Calculations on an O atom (bonded to 1 In, 1 Ga and 2 Zn; 3.09 Å from the defect) at an O vacancy (charge 0; the missing O was bonded to 3 In; nearest metals In at 1.7 Å, In at 1.8 Å, In at 2.1 Å, Zn at 3.1 Å and In at 3.2 Å) in am-InGaZnO₄ with DFT-r2SCAN (remark: not checked against measurements; a learned potential made the glass; with the core hole its sign may differ) yield an initial-state ΔBE(O 1s) vs. the O mean in the defect-free film of 0.36 eV and an O 1s BE shift (initial state only, same atom, defective minus pristine) of -0.02 eV.